First-principles data

At the r2SCAN + SOC level, ZrLa2N2Se2 (I4/mmm) shows a valence spin splitting of 0.00 meV, a valence spin splitting coefficient α of 0.00 eV Å, a conduction spin splitting of 0.00 meV and a conduction spin splitting coefficient α of 0.00 eV Å.